Simulation summary

Within PBEsol, a (001) film of MoPt2 (about 12 Å thick, with Pd for the outermost Pt) is found to have a computed band gap of 0.00 eV.